DFT results

When O-vacancy defect near the interface of an amorphous Al₂O₃ film on amorphous SiO₂ (0.9 Å into the amorphous SiO2 from interface 1, total charge 0, reaction: Si-Si + H2O → Si-OH + H-Si) is calculated with HSE06 (remark: one path at one site in one model; an end point may not be fully relaxed; the path dips below its end; the products have a lower arrangement; not checked against measurements), the energy of the final state relative to the neutral site alone and H2O in the gas is 0.64 eV.